tetragonal Pb2ZrNbO6 (P4/mmm, No. 123), -1.5% [110] uniaxial strain by DFT (PBEsol) -> calculated Eg 0.00 eV